Simulation summary

compound; case; theory; remark; result
amorphous InGaZnO4 (cooled at 270 K/ps); "Zn atom (neighbours O at 1.96, 2.00 and 2.06 Å; H at 1.59 Å; nearest metal In at 3.05 Å; 1.59 Å from the defect) at an O vacancy holding two H (charge 0; as two H on metals; the missing O was bonded to 2 In and 2 Zn; nearest metals Zn at 1.8 Å, Zn at 2.0 Å, In at 2.2 Å, Ga at 3.4 Å and Ga at 3.5 Å)"; r²SCAN; "not checked against measurements; a learned potential made the glass; includes a lasting rearrangement of the glass; with the core hole its sign may differ"; "initial-state Zn 1s binding-energy shift (relative to its element's mean in the defect-free film) 0.43 eV; initial-state Zn 1s binding-energy shift (relative to the same atom without the defect) 0.42 eV"
non-crystalline In-Zn oxide of metal composition In:Zn = 1:3; "Zn atom (bonded to 3 O; to 4 O without the defect; 1.88 Å from the defect) at an O vacancy (charge 0; the missing O was bonded to 1 In and 3 Zn; nearest metals Zn at 1.7 Å, Zn at 1.9 Å, In at 2.2 Å, Zn at 2.4 Å and Zn at 3.1 Å)"; r²SCAN; "not checked against measurements; a learned potential made the glass; it may ionize in a larger cell; with the core hole its sign may differ"; "initial-state Zn 1s binding-energy shift (relative to its element's mean in the defect-free film) 0.36 eV; initial-state Zn 1s binding-energy shift (relative to the same atom without the defect) 0.51 eV"
amorphous indium gallium zinc oxide with an atomic ratio of In:Ga:Zn = 3:1:2; "Zn atom (neighbours O at 1.93, 1.99, 2.09 and 2.11 Å; nearest metal In at 3.00 Å), defect-free, quenched sample 7"; r²SCAN; "not checked against measurements; a learned potential made the glass"; initial-state Zn 1s binding-energy shift (relative to its element's mean in the defect-free film) -0.13 eV
amorphous indium gallium zinc oxide with an atomic ratio of In:Ga:Zn = 5:1:6; "Zn atom (bonded to 4 O; 2.50 Å from the defect) at interstitial H (charge -1; as a hydroxyl; nearest metals In at 2.2 Å, Zn at 2.4 Å, Zn at 2.5 Å, In at 2.5 Å and In at 2.9 Å)"; r²SCAN; "not checked against measurements; a learned potential made the glass; metals trap two of the electrons, and in HSE06 such forms are almost never as stable as charge +1; includes a lasting rearrangement of the glass; without the cell's charged background, about 0.2 eV higher per unit of positive charge; with the core hole its sign may differ"; "initial-state Zn 1s binding-energy shift (relative to its element's mean in the defect-free film) 0.17 eV; initial-state Zn 1s binding-energy shift (relative to the same atom without the defect) 0.18 eV"
non-crystalline In-Zn oxide of metal composition In:Zn = 1:1; "Zn atom (bonded to 4 O; 3.20 Å from the defect) at an O vacancy (charge +2; the missing O was bonded to 2 In and 2 Zn; nearest metals Zn at 2.1 Å, In at 2.3 Å, In at 2.5 Å, Zn at 3.0 Å and Zn at 3.1 Å)"; r²SCAN; "not checked against measurements; a learned potential made the glass; without the cell's charged background, about 0.2 eV higher per unit of positive charge; with the core hole its sign may differ"; "initial-state Zn 1s binding-energy shift (relative to its element's mean in the defect-free film) 0.08 eV; initial-state Zn 1s binding-energy shift (relative to the same atom without the defect) 0.01 eV"
non-crystalline Ga-Zn oxide of metal composition Ga:Zn = 1:5; "Zn atom (bonded to 4 O; 3.15 Å from the defect) at interstitial H (charge +1; as a hydroxyl; nearest metals Zn at 2.3 Å, Zn at 2.4 Å, Zn at 2.5 Å, Zn at 2.7 Å and Zn at 2.7 Å)"; r²SCAN; "not checked against measurements; a learned potential made the glass; includes a lasting rearrangement of the glass; without the cell's charged background, about 0.2 eV higher per unit of positive charge; with the core hole its sign may differ"; "initial-state Zn 1s binding-energy shift (relative to its element's mean in the defect-free film) -0.19 eV; initial-state Zn 1s binding-energy shift (relative to the same atom without the defect) -0.01 eV"
amorphous In-Ga-Zn oxide (In:Ga:Zn = 1:1:2); "Zn atom (bonded to 4 O; 3.15 Å from the defect) at an O vacancy (charge 0; the missing O was bonded to 2 Ga and 1 Zn; nearest metals Ga at 1.6 Å, Ga at 1.6 Å, Zn at 2.4 Å, Zn at 3.2 Å and Zn at 3.6 Å)"; r²SCAN; "not checked against measurements; a learned potential made the glass; with the core hole its sign may differ"; "initial-state Zn 1s binding-energy shift (relative to its element's mean in the defect-free film) 0.04 eV; initial-state Zn 1s binding-energy shift (relative to the same atom without the defect) 0.09 eV"
amorphous indium gallium zinc oxide with an atomic ratio of In:Ga:Zn = 1:1:4; "Zn atom (bonded to 4 O; 3.80 Å from the defect) at an O vacancy (charge 0; the missing O was bonded to 4 Zn; nearest metals Zn at 1.7 Å, Zn at 1.9 Å, Zn at 1.9 Å, Zn at 3.0 Å and In at 3.4 Å)"; r²SCAN; "not checked against measurements; a learned potential made the glass; with the core hole its sign may differ"; "initial-state Zn 1s binding-energy shift (relative to its element's mean in the defect-free film) -0.33 eV; initial-state Zn 1s binding-energy shift (relative to the same atom without the defect) -0.17 eV"
amorphous In-Zn oxide (In:Zn = 1:2); "Zn atom (bonded to 4 O; 3.47 Å from the defect) at an O vacancy (charge 0; the missing O was bonded to 1 In and 3 Zn; nearest metals In at 1.3 Å, Zn at 1.7 Å, Zn at 2.4 Å, Zn at 2.6 Å and Zn at 3.5 Å)"; r²SCAN; "not checked against measurements; a learned potential made the glass; with the core hole its sign may differ"; "initial-state Zn 1s binding-energy shift (relative to its element's mean in the defect-free film) -0.12 eV; initial-state Zn 1s binding-energy shift (relative to the same atom without the defect) 0.04 eV"
non-crystalline Ga-Zn oxide of metal composition Ga:Zn = 1:2; "Zn atom (bonded to 4 O; 3.93 Å from the defect) at interstitial H (charge +1; as a hydroxyl; nearest metals Ga at 2.4 Å, Zn at 2.4 Å, Zn at 2.4 Å, Zn at 2.7 Å and Zn at 2.9 Å)"; r²SCAN; "not checked against measurements; a learned potential made the glass; includes a lasting rearrangement of the glass; without the cell's charged background, about 0.2 eV higher per unit of positive charge; with the core hole its sign may differ"; "initial-state Zn 1s binding-energy shift (relative to its element's mean in the defect-free film) -0.31 eV; initial-state Zn 1s binding-energy shift (relative to the same atom without the defect) -0.06 eV"
non-crystalline In-Zn oxide of metal composition In:Zn = 1:5; "Zn atom (bonded to 4 O; 2.94 Å from the defect) at interstitial H (charge -1; as H on metal; nearest metals Zn at 1.6 Å, Zn at 1.9 Å, Zn at 2.4 Å, Zn at 2.4 Å and Zn at 2.9 Å)"; r²SCAN; "not checked against measurements; a learned potential made the glass; usually not the lowest form at this charge; without the cell's charged background, about 0.2 eV higher per unit of positive charge; with the core hole its sign may differ"; "initial-state Zn 1s binding-energy shift (relative to its element's mean in the defect-free film) 0.37 eV; initial-state Zn 1s binding-energy shift (relative to the same atom without the defect) 0.04 eV"
amorphous indium gallium zinc oxide with an atomic ratio of In:Ga:Zn = 4:2:3; "Zn atom (neighbours O at 1.90, 2.00, 2.02 and 2.05 Å; nearest metal Zn at 2.91 Å; 2.43 Å from the defect) at interstitial H (charge +1; as a hydroxyl; nearest metals Zn at 2.3 Å, Zn at 2.4 Å, Zn at 2.8 Å, In at 2.9 Å and Zn at 2.9 Å)"; r²SCAN; "not checked against measurements; a learned potential made the glass; without the cell's charged background, about 0.2 eV higher per unit of positive charge; with the core hole its sign may differ"; "initial-state Zn 1s binding-energy shift (relative to its element's mean in the defect-free film) -0.13 eV; initial-state Zn 1s binding-energy shift (relative to the same atom without the defect) 0.40 eV"
amorphous indium gallium zinc oxide with an atomic ratio of In:Ga:Zn = 2:1:1; "Zn atom (bonded to 4 O; 3.66 Å from the defect) at an O vacancy holding two H (charge +2; as one H on metal and a hydroxyl; the missing O was bonded to 2 Ga and 1 Zn; nearest metals Ga at 1.8 Å, Ga at 1.9 Å, Zn at 2.1 Å, Ga at 2.5 Å and Ga at 3.7 Å)"; r²SCAN; "not checked against measurements; a learned potential made the glass; without the cell's charged background, about 0.2 eV higher per unit of positive charge; with the core hole its sign may differ"; "initial-state Zn 1s binding-energy shift (relative to its element's mean in the defect-free film) -0.24 eV; initial-state Zn 1s binding-energy shift (relative to the same atom without the defect) -0.01 eV"
amorphous indium gallium zinc oxide with an atomic ratio of In:Ga:Zn = 1:3:2; "Zn atom (bonded to 5 O; to 4 O without the defect; 2.76 Å from the defect) at interstitial H (charge -1; as a hydroxyl; nearest metals Zn at 2.4 Å, Zn at 2.5 Å, Ga at 2.5 Å, Zn at 2.8 Å and In at 3.1 Å)"; r²SCAN; "not checked against measurements; a learned potential made the glass; metals trap two of the electrons, and in HSE06 such forms are almost never as stable as charge +1; includes a lasting rearrangement of the glass; without the cell's charged background, about 0.2 eV higher per unit of positive charge; with the core hole its sign may differ"; "initial-state Zn 1s binding-energy shift (relative to its element's mean in the defect-free film) -0.25 eV; initial-state Zn 1s binding-energy shift (relative to the same atom without the defect) -0.42 eV"
amorphous In-Ga-Zn oxide (In:Ga:Zn = 2:1:2); "Zn atom (bonded to 4 O; to 5 O without the defect; 3.00 Å from the defect) at an O vacancy holding one H (charge -1; as H on metal; the missing O was bonded to 1 In, 1 Ga and 1 Zn; nearest metals Ga at 1.8 Å, Zn at 2.0 Å, In at 2.5 Å, Zn at 3.0 Å and Zn at 3.3 Å)"; r²SCAN; "not checked against measurements; a learned potential made the glass; it may ionize in a larger cell; metals trap two of the electrons, and in HSE06 such forms are almost never as stable as charge +1; includes a lasting rearrangement of the glass; without the cell's charged background, about 0.2 eV higher per unit of positive charge; with the core hole its sign may differ"; "initial-state Zn 1s binding-energy shift (relative to its element's mean in the defect-free film) 0.30 eV; initial-state Zn 1s binding-energy shift (relative to the same atom without the defect) 0.33 eV"
amorphous indium gallium zinc oxide with an atomic ratio of In:Ga:Zn = 1:3:6; "Zn atom (bonded to 4 O; 3.07 Å from the defect) at an O vacancy holding two H (charge +2; as one H on metal and a hydroxyl; the missing O was bonded to 1 In, 1 Ga and 2 Zn; nearest metals Ga at 1.9 Å, Zn at 2.0 Å, Zn at 2.2 Å, In at 3.1 Å and Ga at 3.5 Å)"; r²SCAN; "not checked against measurements; a learned potential made the glass; without the cell's charged background, about 0.2 eV higher per unit of positive charge; with the core hole its sign may differ"; "initial-state Zn 1s binding-energy shift (relative to its element's mean in the defect-free film) -0.48 eV; initial-state Zn 1s binding-energy shift (relative to the same atom without the defect) 0.03 eV"
amorphous indium gallium zinc oxide with an atomic ratio of In:Ga:Zn = 2:2:1; "Zn atom (bonded to 5 O; 3.69 Å from the defect) at interstitial H (charge -1; as H on metal; nearest metals Ga at 1.8 Å, Zn at 1.9 Å, In at 2.0 Å, Ga at 3.3 Å and Zn at 3.7 Å)"; r²SCAN; "not checked against measurements; a learned potential made the glass; usually not the lowest form at this charge; without the cell's charged background, about 0.2 eV higher per unit of positive charge; with the core hole its sign may differ"; "initial-state Zn 1s binding-energy shift (relative to its element's mean in the defect-free film) -0.40 eV; initial-state Zn 1s binding-energy shift (relative to the same atom without the defect) -0.09 eV"
non-crystalline Ga-Zn oxide of metal composition Ga:Zn = 5:1; "Zn atom (bonded to 5 O; 2.54 Å from the defect) at interstitial H (charge +1; as a hydroxyl; nearest metals Ga at 2.5 Å, Ga at 2.5 Å, Zn at 2.5 Å, Zn at 2.5 Å and Ga at 2.6 Å)"; r²SCAN; "not checked against measurements; a learned potential made the glass; includes a lasting rearrangement of the glass; without the cell's charged background, about 0.2 eV higher per unit of positive charge; with the core hole its sign may differ"; "initial-state Zn 1s binding-energy shift (relative to its element's mean in the defect-free film) -0.07 eV; initial-state Zn 1s binding-energy shift (relative to the same atom without the defect) -0.10 eV"